First-principles data

When an In atom (neighbours O at 2.09, 2.10, 2.15, 2.16, 2.26 and 2.39 Å; nearest metal In at 3.06 Å; 4.87 Å from the defect) at an O vacancy with one H 2.4 Å away (charge 0; as H on metal; the missing O was bonded to 2 In and 1 Ga; the metals nearest to the vacant site are Ga at 1.7 Å, In at 2.0 Å, In at 2.6 Å, In at 3.1 Å and Ga at 3.5 Å) in amorphous indium-gallium oxide (1:2 In:Ga) is calculated with HSE06 on r²SCAN geometries (remark: a learned potential made the glass; this form is never the stable one in HSE06), the net s spin on the atom (in its PAW sphere) is 0.004 electrons, the net p spin on the atom (in its PAW sphere) is 0.002 electrons and the net d spin on the atom (in its PAW sphere) is 0.000 electrons.
When a C atom (in C5H2F6O2; bonded to O and 2 C, and to O of the surface) of reacted hexafluoroacetylacetone (enol) (turned into C5H3F6O3 (with OH from the slab, on Ge)) on OH- and H-passivated Ge(100)-2×1 (one of each per dimer, OH lining one side of the row and H the other) (coverage = 0.78/nm2) is calculated with r²SCAN+rVV10 (remark: other products may be lower), the bond length C-O is 1.43 Å, the shortest bond length C-C is 1.50 Å, the longest bond length C-C is 1.55 Å, the bond length C-O (to the surface) is 1.38 Å and the height above the adsorbate-free surface's top heavy atom is 1.1 Å.
When the nitrogen-silicon pair (N_{O}–Si_{Hf}) in ordered Hf0.5Zr0.5O2 [Pc, #7] (orthorhombic (polar), (001) planes occupied alternately by Hf and Zr, defect charge +2, O site with CN = 4, C1 local symmetry) is calculated with HSE06 at r²SCAN's lattice, the bond length N-O (at the defect) is 1.349 Å and the mean distance from Si to 3 O neighbours (for the defect's Si) is 1.647 Å.
When an O atom (bonded to H and C; donating an H bond to O) of intact adsorbed HCOOH on chlorinated rutile TiO2(110), with 2.6 terminal Cl and 2.6 bridging Cl per nm² (coverage = 0.87/nm2) is calculated with HSE06 ΔSCF on r²SCAN+rVV10 geometries (remark: its lab check passed, but had no case like this), the core-level O 1s binding energy (from the vacuum level of the adsorbate-free surface, calibrated to one measured line) is 539.89 eV and the core-level O 1s binding-energy shift (relative to the substrate's own line) is 3.22 eV.
When a Zn atom (bonded to 4 O; 3.25 Å from the defect) at an O vacancy (charge +2; the missing O was bonded to 1 In and 2 Ga; nearest metals Ga at 2.0 Å, In at 2.4 Å, Ga at 3.0 Å, Ga at 3.1 Å and Ga at 3.2 Å) in amorphous mixed oxide of indium, gallium and zinc in the atomic proportions 1:2:1 is calculated with r²SCAN (remark: such values missed their lab check; a learned potential made the glass), the quadrupole coupling C_Q of ⁶⁷Zn is -34.8 MHz and the field-gradient asymmetry η is 0.50.
We ran LAK with a full core hole on r²SCAN geometries on an O atom (neighbours Ga at 1.89 Å (which has 5 O), Zn at 1.97 Å (4 O), In at 2.04 Å (5 O)) in low-density a-InGaZnO4 (ρ = 4.75 g/cm³) (sample 7, generated by quenching, no defect introduced, smeared by 1 eV, energy axis anchored to the peak position measured for ZnO) (remark: not checked against measurements; a learned potential made the glass) and found that its peak cross-section of the O K-edge absorption (1st of 5 peaks) is 0.83 Mb, its peak cross-section of the O K-edge absorption (2nd of 5 peaks) is 0.85 Mb, its peak cross-section of the O K-edge absorption (3rd of 5 peaks) is 0.80 Mb, its peak cross-section of the O K-edge absorption (4th of 5 peaks) is 0.42 Mb and its peak cross-section of the O K-edge absorption (5th of 5 peaks) is 0.52 Mb.
When F at the coincidence interface of Cu(111) with C-terminated 3C-SiC(-1-1-1) (substituting on the most open Cu site, one solute atom per 0.72 nm², matched at 13:9 surface cells, rotated by 13.9°, SiC strained by -1.4% and -1.4%) is calculated with r²SCAN (remark: not checked against measurements; an idealized interface, with no sites tried inside the SiC), the segregation energy from a substitutional site in bulk Cu (negative if bound) is 0.00 eV.
We ran TASK on interstitial O atom in the vicinity of the a-Al2O3/a-SiO2 interface (in a-Al2O3, 3.4 Å from interface 1, nearest neighbours 1 O + 1 Si (q = +1) and 2 Si (q = -2)) (remark: one site in one model; includes a wider rearrangement of the stack; the defect moves or rebonds away from this site; not converged with the cell's size; an unsure charge correction; the same calculation in HSE06 missed its lab check) and found that its transition level above valence band of amorphous Al2O3 (0/-2) is 0.20 eV.